DFT results

2H-GaSb, substitutional Fe on the Ga site, in the growth limit that most favours this defect
functional: r²SCAN+rVV10 with HSE06 band edges
energy of formation for net charge +1 with the electron chemical potential at the VBM: 1.96 eV
energy of formation for net charge 0 with the electron chemical potential at the VBM: 1.33 eV
energy of formation for net charge -1 with the electron chemical potential at the VBM: 1.48 eV
energy of formation for net charge -2 with the electron chemical potential at the VBM: 2.28 eV

CaAl2Si2-type BaCd2As2, substitutional K on the Ba site, in the growth limit that most favours this defect
functional: r²SCAN+rVV10 with HSE06 band edges
energy of formation for net charge 0 with the electron chemical potential at the VBM: 0.16 eV
energy of formation for net charge -1 with the electron chemical potential at the VBM: 0.17 eV

InSe3 (indium selenide) (P1, triclinic), interstitial H atom, in the growth limit that most favours this defect
functional: r²SCAN+rVV10 with HSE06 band edges
remark: further charges may be stable
energy of formation for net charge +1 with the electron chemical potential at the VBM: 0.23 eV
energy of formation for net charge -1 with the electron chemical potential at the VBM: 2.41 eV

SrBi2O4 (strontium bismuth oxide) (C2/m, monoclinic), substitutional Cl on the O site, Wyckoff position 4i (0.21, 0, 0.85), at the chemical potential limit that most favours the defect
functional: r²SCAN+rVV10 with HSE06 band edges
remark: further charges may be stable
energy of formation for net charge +1 with the electron chemical potential at the VBM: -0.57 eV
energy of formation for net charge 0 with the electron chemical potential at the VBM: 2.56 eV
energy of formation for net charge -1 with the electron chemical potential at the VBM: 5.57 eV